First-principles data

interstitial C atom at the 48.9° asymmetric Σ51 grain boundary (1 4̄ 0)/(1̄0 2̄ 7) of bcc Mo, stability rank 37 (of 123 sites, from the most stable down) by ML interatomic potential, 0.81 solute atoms per nm² of area by GGA-PBEsol (remark: not checked against measurements; the solute changed the boundary's structure) => impurity segregation energy from the most stable site in the molybdenum bulk (negative if the impurity is bound) -1.41 eV